First-principles data

| compound | theory | result |
|---|---|---|
| F3Si-CH2CHF2 splitting off CH2CHF | CCSD(T) at the basis limit | reaction barrier 1.403 eV; E(products) − E(reactants) -0.585 eV |
| HCOF leaving (H3C)3Si-OCHF2 | CCSD(T) at the basis limit | reaction barrier 1.548 eV |
| reaction of HF with the H2Si unit of an H-terminated Si2O2 ring | CCSD(T) (PySCF, basis: def2-TZVPD) | reaction barrier 0.420 eV |
| COF2 exchanging with (HO)3Si-OH | MP2 (Psi4, basis: jun-cc-pV(Q+d)Z) | reaction barrier 1.196 eV |
| CF2 leaving F3Si-CF3 | CCSD(T) at the basis limit | reaction barrier 1.202 eV; E(products) − E(reactants) 0.389 eV |
| F3Si-CH2CH2F splitting off C2H4 | MP2 (PySCF, basis: jun-cc-pV(Q+d)Z) | reaction barrier 1.263 eV |
| SiO leaving H3Si-OSiF | ωB97M-V (Psi4, basis: jun-cc-pV(Q+d)Z) | reaction barrier 1.795 eV |
| (H3C)3Si-OCF3 splitting off COF2 | CCSD(T) at the basis limit | reaction barrier 1.613 eV; E(products) − E(reactants) -0.028 eV |